DFT results

Compound & Symmetry & Theory & Result \\
\hline
Nb₃V₃B₄ & Amm2, No. 38 & DFT (r2SCAN) & shear modulus 192 GPa; Young's modulus 460 GPa; Poisson ratio 0.20; density 6.98 g/cm³; hydrostatic bulk modulus 256 GPa; universal anisotropy index 0.05 \\
Ti₅Si₂Bi₂ & Cmce, No. 64 & DFT (r2SCAN) & mean interband ε2 from 800 to 2500 nm 40 \\
Ni₂Mn₃Cr(PO₄)₆ & P1, No. 1 & r2SCAN+U & electrons per atom (filled shells, P 3p) 1.0; band centre from the valence band top (filled shells, P 3p) -6.18 eV; electrons per atom (filled shells, O 2p) 5.0; band centre from the valence band top (filled shells, O 2p) -4.02 eV \\
YCrB₄ & Pbam, No. 55 & DFT (r2SCAN) & states at the Fermi level per eV per atom of its element (Y 4d) 0.082; states at the Fermi level per eV per atom of its element (Cr 3d) 0.096; states at the Fermi level per eV per atom of its element (B 2p) 0.011 \\